{"formula": "Hf2Co3Si4", "sg": "Cmce", "xc": "r2SCAN", "plasma frequency ωp [eV]": 2.94, "Fermi velocity vF (rms) [×10⁵ m/s]": 3.16, "λ × ρ0 [×10⁻¹⁶ Ω m²]": 20.5, "lowest Drude plasma frequency [eV]": 2.32, "Drude plasma energy (maximum over directions) [eV]": 3.83, "resistivity scaling figure of merit ρλ for the best axis [×10⁻¹⁶ Ω m²]": 13.6}
{"formula": "LiS2SnTl", "sg": "C2/m", "case": "tin-119 Mössbauer spectra", "xc": "r2SCAN+rVV10", "Sn isomer shift δ (vs. CaSnO3 or SnO2) [mm/s]": 2.74, "Sn Mössbauer ΔEQ [mm/s]": 1.27, "Sn-site Vzz [×10²¹ V/m²]": -15.3, "asymmetry parameter of the electric field gradient at Sn": 0.16}